Computed values

Task: estimate the PBE0@PBE result for the (110) surface of GeSiO4 (C2221) (5.0 Å film).
Answer: electron affinity 3.07 eV

Task: estimate the r2SCAN result for the 2H-SiC (10-10) surface (10.7 Å film, hydrogen-capped).
Answer: electron affinity 1.98 eV

Q: What does PBE give for a neutral W-on-Al antisite (site 4 of 5) in WMoAl10 (P312) (36-atom cell)?
A: The mean outward shift of the defect site's first shell of neighbours is 0.004 Å and the largest shift of a host atom is 0.047 Å.

Q: What does PBE give for Ga_{Si} in cubic C3 Ge1 Si4 (P-43m) (6.25% Ga)?
A: The lattice constant a is 4.697 Å and the change in volume per atom is 0.777 %.

Q: What does r2SCAN give for the (110) surface of PbSnTe2 (P4/mmm) (9.6 Å film)?
A: The calculated smallest direct gap is 0.462 eV.

Task: estimate the PBEsol result for a film with its surfaces parallel to the (110) planes of F2 Sr1 (about 8 Å thick).
Answer: lattice constant a 4.071 Å, lattice constant b 5.758 Å, mean distance to the nearest neighbour 2.414 Å and height between the outermost atoms 6.074 Å

Q: What does r2SCAN give for tetragonal ordered W0.5Mo0.5O3 (P4cc) (remark: doubtful)?
A: The mean electron mass is 0.27 electron masses.

Q: What does PBE give for monoclinic O3 Si1 Zn1 (C2/m)?
A: The energy of formation is -2.03 eV per atom.
When O3 Si1 Zn1 (phase not stated) is measured, the formation enthalpy is -1260 kJ/mol, or -2.612 eV/atom (298 K).

Q: What does PBE give for orthorhombic Mn2 Ni1 Pt1 (Cmmm)?
A: The net moment is 2.15 μB per atom.

Task: estimate the r2SCAN result for tetragonal Hg1 Li4 Na2 Pb1 (P4/mmm).
Answer: density of states within about 0.4 eV of the Fermi level 0.373 states/eV per atom

Task: estimate the rev-vdW-DF2 result for Si_{Sb} in trigonal Ge2 In1 Sb1 Se5 (P3m1) (1 in 4).
Answer: lattice constant a 3.952 Å, lattice constant c 16.43 Å, mean distance from the doped site to its 6 nearest neighbours 2.800 Å and change in volume per atom -0.993 %

Task: estimate the LDA result for a film with its surfaces parallel to the (100) planes of Ag1 In1 (about 7 Å thick (on the ordered crystal's own axes)).
Answer: work function 4.34 eV